{"formula": "Al18Ga28In2N48 doped with tin and strained to −2%", "xc": "HSE (32% exact exchange)", "energy above the composition-weighted average of the unstrained binaries [meV per cation]": 75}
{"formula": "GaAs grown at 900 °C (anion share 0.65) with Be at a doping level of 10^20 cm⁻³", "xc": "VASP (PBEsol with hybrid band edges)", "remark": "in holes, at the solubility limit", "doping limit in cm⁻³ (log10)": 20.24}
{"formula": "YPt3", "sg": "R-3m", "case": "interstitial H", "xc": "r2SCAN meta-GGA", "Eb of one added H atom [eV]": 0.31, "ΔV on adding one H atom [Å3]": 3.7, "net cell magnetic moment change ΔM for one added H atom [μ_B]": 0.00}
{"formula": "monoclinic TlPb2F7(20-1) surface", "sg": "C2/m, #12", "xc": "r²SCAN+rVV10", "ionisation energy [eV]": 7.04}
{"formula": "hexagonal ordered Ba0.2Ca0.8Te", "sg": "P6_3/mmc, #194", "xc": "r²SCAN+rVV10", "ΔEf [eV atom⁻¹]": -1.94}
{"formula": "triclinic Pb5Zn2F14", "sg": "P-1, #2", "xc": "r2SCAN meta-GGA", "calculated energy gap [eV]": 3.87}
{"formula": "monoclinic Al3BO6", "sg": "Cm, #8", "case": "H_{i} defect", "xc": "r2SCAN meta-GGA", "Eb of one added H atom [eV]": -2.23, "ΔV on adding one H atom [Å3]": 0.2, "net cell magnetic moment change ΔM for one added H atom [μ_B]": 1}
{"formula": "CaTa3Mo2N4", "sg": "P21/m", "case": "(001) surface", "xc": "DFT (PBE)", "work function Φ [eV]": 2.09}
{"formula": "hexagonal FeNiP", "sg": "P-62m, #189", "xc": "r2SCAN meta-GGA", "largest atomic magnetic moment [μ_B]": 1.52, "volume magnetization μ0M [T]": 0.00, "spin polarization ratio at the Fermi energy (absolute value) [%]": 0.0, "energy of the lowest non-ferromagnetic order relative to the ferromagnetic state [meV per magnetic atom]": -20}
{"formula": "NC|Si2|CN at +2% strain with 20×10¹² holes per cm²", "xc": "Our DFT code (LDA, rigid bands)", "electric-field-induced band gap shift [meV]": -2, "gate voltage [V]": -5.89, "capacitive effective thickness [nm]": 1.69}
{"formula": "tetragonal CsPd4Al2Te2(001) surface", "sg": "I4/mmm, #139", "case": "another cut", "xc": "r²SCAN+rVV10", "surface energy [J m⁻²]": 0.59}
{"formula": "cubic Tl3NbSe4", "sg": "I-43m, #217", "xc": "r²SCAN+rVV10", "crystal density [g/cc]": 6.99, "formation energy with respect to competing phases [meV per atom]": -44, "E_coh [eV atom⁻¹]": 3.76}